formula & space group & system & method & diagonal component of the isotropic elastic dipole tensor, P$_{11}$ = P$_{22}$ = P$_{33}$ (charge state -1, E$_F$ at VBM, positive for lattice expansion) [eV] \\
\hline
zinc-blende InP & F-43m, no. 216 & point defect Rh$_{In}$, lowest formation energy configuration for each q & r²SCAN & -6.2 \\